crystal & system & method & remark & Co 2p3/2 chemical shift referenced to the substrate's own Co 2p3/2 line [eV] \\
\hline
adsorbate-free Co (0001) facet & surface Co atom (bonded to 9 Co, and to C and Al of the adsorbate; 0.1 Å above the adsorbate-free surface's top heavy atom) beside intact adsorbed AlMe2Cl, adsorbed at a surface density of 1.19 × 10¹⁴ per cm² & RPBE ΔSCF on r²SCAN+rVV10 geometries & its lab check passed, but had no case like this; partly dissociated, with a bond stretched by over 18%; at best metastable, as a reacted form is lower; about the mean of a spin-split line & -0.01 \\